HSE06 hybrid DFT gives Ca3GeN3 (R-3) a calculated minimum direct band gap of 1.66 eV.

r2SCAN meta-GGA gives Na5Au12 (I-4m2) a rigidity modulus of 31 GPa and a Young's modulus of 83 GPa.

DFT (PBE) predicts that AgTe (Pbca, no. 61) has a crystallographic density Dx of 6.93 g/cc, an energy relative to competing phases of -1 meV per atom and a cohesive energy Ec of 2.52 eV atom⁻¹. In experiments on AgTe (empressite, Pnma), the density is 7.51 g/cm³ (natural massive mineral).

r2SCAN meta-GGA predicts that Sr₄IrO₇ (P-42₁m, no. 113) has a volume of 18.0 Å^3/atom.